Task: estimate the PBEsol ΔSCF on r2SCAN+rVV10 geometries result for a surface Hf atom (bonded to 6 O, and to N of the adsorbate; 0.8 Å below the adsorbate-free surface's top heavy atom) beside intact adsorbed SiMe2(NMe2)2 on clean monoclinic HfO$_2$(-111) slab (surface coverage 0.76 nm⁻²) (remark: its lab check passed, but had no case like this; at best metastable, as a reacted form is lower; less sure for a transition metal in a compound).
Answer: Hf 4f7/2 relative binding energy (substrate line set to zero) -0.12 eV